DFT results

[N12] YbIr in Pm-3m, (110) surface, 11.6 Å film (remark: doubtful): average DOS within approximately ±0.2 eV of the Fermi level = 0.572 states/eV per atom
[r2SCAN] cubic SnTi₃ in Pm-3m, substitutional Lu on the Sn site, substituted fraction x = 1/8: ΔE_sub = 2.3 eV
[SevenNet-0 (machine-learned potential)] triclinic Ag₃CsF₆ in P1, neutral Ag monovacancy (site 2 of 3), 30-atom simulation cell, with respect to the elemental phases: formation energy = 0.8 eV
[PBEsol] orthorhombic Sb₂Te₃(110) in Fdd2, 9.5 Å thick layer: surface energy per unit area = 0.2 J/m²
[PBEsol] Ge3C in R-3m, (11-20) surface, 7.3 Å film: surface energy per unit area = 0.8 J/m²
[r2SCAN] tetragonal Cr₂CuTe₄ in I4₁/amd, substitutional Fe on the Cu site, substituted fraction x = 1/4: ΔE_sub = 0.5 eV
[PET-MAD-S 1.6 (machine-learned potential)] tetragonal HfInPd₂ in P4/mmm: formation energy per atom = -0.7 eV per atom
[MACE-MPA-0 (machine-learned potential)] tetragonal Ca₂InZn₂ in P4/mbm, neutral Ca monovacancy, 30-atom simulation cell, with respect to the elemental phases: formation energy = 1.9 eV